## Pb2ZrSnO6 [Pmm2]
PBE results
electron band mass: 0.45 mₑ

## CdZnSSe [P3m1], -1% equibiaxial strain in (0001)
Stillinger-Weber (force field) results
strain energy per atom: 2.019 meV per atom
⟨σ∥⟩ (tension positive): -1.363 GPa

## P2O3, two-dimensional (2D) nanosheet
HSE06 results
electron affinity (EA): 1.79 eV

## PtNi5Al2 [R-3m], at 4 gigapascals
EAM (force field) results
mean atomic volume: 12.1 Å3/atom

## PdFe [P-6m2]
PET-OMat-S (machine-learned potential) results
mean atomic volume: 13.9 Å3/atom

## InGaO3 [R3c], +1.6% strain applied along the [11-20] axis
PBEsol results
strain energy per atom: 1.992 meV per atom
uniaxial stress (+ tensile, − compressive): 3.648 GPa

## WReS4, two-dimensional (2D) nanosheet
LDA results
remark: doubtful: it includes the strain energy of another functional's geometry
enthalpy of formation: -0.69 eV atom⁻¹

## SnSi5C6 [P3m1], -2.4% equibiaxial strain in (0001)
PBE results
directional harmonic mean hole mass ⟨1/mh*⟩⁻¹: 0.615 mₑ
strain energy per atom: 22.10 meV per atom
⟨σ∥⟩ (tension positive): -13.38 GPa

## bcc Fe [Im-3m], -2.4% strain applied along the [001] axis
PBEsol results
density: 8.647 g/cm^3
nearest-neighbor distance averaged over all atoms: 2.407 Å
shortest Fe–neighbor distance in the first coordination shell: 2.407 Å
longest Fe bond length in the first coordination shell: 2.407 Å
average transverse strain: 0.830 %
experiment: unstrained Fe (alpha, Im-3m): density = 7.874 g/cm³

## hexagonal Ni2P, -3.6% strain along the [0001] axis, no transverse cell relaxation
PBE results
N(E) within ~0.2 eV of EF: 0.594 states/eV per atom
uniaxial stress (+ tensile, − compressive): -9.252 GPa

## Eu2Ni12SiP6 [P-6]
PBE+U results
largest local magnetic moment (spin contribution): 6.640 Bohr magnetons

## NiO8Cl2, two-dimensional (2D) nanosheet, in-plane εxx = εyy = -0.5%
PBEsol results
net magnetization: 0.18 μB/atom

## Mg3Si2GeN6 [P31m]
LAK results
calculated direct gap Eg,dir: 1.742 eV

## Ga4SbAs3 [P-43m], on the lattice of In4SbAs3
PBEsol results
remark: doubtful
Hill shear modulus: 24.24 GPa
Hill-averaged Young's modulus: 51.34 GPa
single-crystal elastic constant C11: 46.34 GPa
single-crystal elastic constant C12: 5.94 GPa
single-crystal elastic constant C44: 27.38 GPa
Poisson's ratio (Hill): 0.059

## Cd2SSe [R-3m], -0.8% biaxial strain in the (0001) plane
PBE results
calculated VBM–CBM gap: 0.00 eV

## rock-salt SnSb, +2% strain along the [111] axis, no transverse cell relaxation
LDA results
remark: doubtful: the k-mesh, or the interpolation on it, may be too coarse
N(E) within ~0.2 eV of EF: 0.434 states/eV per atom
average Fermi velocity: 13.82 10⁵ m/s